Simulation summary

monoclinic zirconium(IV) oxide, Ni dopant on a Zr site (Ni_{Zr}), charge +1, spin 1/2, about C1 symmetry, nucleus: Zr with 7 O at 2.04 to 2.26 Å, 4.23 Å from the atom with the most spin; PBEsol on HSE06 geometries (remark: hardly checked against measurements for such a metal; a lower, rearranged state exists; the isotropic part lacks core polarization); axial ⁹¹Zr hyperfine coupling b (A∥ = a + 2b) -0.28 MHz